Simulation summary

| formula | case | theory | remark | formation energy (against SiH4(g) and H2(g)) [eV] |
|---|---|---|---|---|
| SiH3 adsorbed on Ru(10-15) precovered with 1.8 acac per nm² | 1.69 nm² cell, acac: acetylacetonate | RPBE//rev-vdW-DF2 | the same calculation in rev-vdW-DF2 missed its lab check on clean surfaces | -1.77 |